DFT results

We ran r²SCAN on an O atom (bonded to 1 In, 1 Ga and 1 Zn; 3.28 Å from the defect) at an O vacancy with one H 3.9 Å away (charge -1; as H on metal; the missing O was bonded to 1 In, 2 Ga and 1 Zn; the metals nearest to the vacant site are Zn at 1.5 Å, Ga at 1.8 Å, Ga at 2.1 Å, Zn at 2.6 Å and In at 3.6 Å) in amorphous In-Ga-Zn-O (In:Ga:Zn = 2:3:1) (remark: not checked against measurements; a learned potential made the glass; metals trap two of the electrons, and in HSE06 such forms are almost never as stable as charge +1; without the cell's charged background, about 0.2 eV higher per unit of positive charge; with the core hole its sign may differ) and found that its initial-state ΔBE(O 1s) vs. the O mean in the defect-free film is -0.09 eV and its change in the atom's initial-state O 1s binding energy on introducing the defect is -0.26 eV.
When a B atom (bonded to 3 Cl, and to O of the surface) of intact adsorbed BCl3 on clean amorphous Al₂O₃ surface (at a coverage of 0.90/nm²) is calculated with HSE06 ΔSCF on r2SCAN+rVV10 geometries (remark: not checked against measurements; one small patch, and a learned potential made the glass; at best metastable, as a reacted form is lower; a bond of the surface opens), the B 1s BE shift from B with 3 bonded Cl neighbors in BCl₃ vapor is -0.85 eV.
When HCOOH* dissociation into CHOH* + O* on the Mo(110) surface at an acac coverage of 2.3 nm⁻² (1.75 nm² cell, acac: acetylacetonate) is calculated with r2SCAN+rVV10//rev-vdW-DF2 (remark: the same calculation in rev-vdW-DF2 missed its lab check on clean surfaces' barriers; the layer has a lower arrangement that the search missed), the activation energy (E_a) relative to the adsorbed reactant state is 0.25 eV and the E_a of the reverse step, with the products adsorbed apart as the reference is 1.93 eV.
We ran HSE06-D3(BJ)//r2SCAN+rVV10 with a ωB97M-V cluster correction on the etch step Cl2(g) → Cl (held as an anion, near the surface but with no covalent bond to it) + Cl (on the site's own Si and its neighbour Si), with the surface's Si-Si parted (the first reaction of Cl2 near the Si-Ge back bond of (*Ge)(*Si)(*SiCl)SiCl; Ge in place of one of the site's Si neighbours) on Cl-Si(100) surface (2×1, 1 Cl on each dimer atom) (A_cell = 1.18 nm²) (remark: r2SCAN+rVV10 missed its lab check on barriers; another bond may react more easily) and found that its activation energy E_a with respect to the adsorbed reactant state is 1.03 eV, its E(TS) − E(separated reactants) is 0.87 eV, its reverse barrier height is 0.77 eV and its effective activation energy E_a,eff (greatest rise from any state to any later state) is 1.03 eV.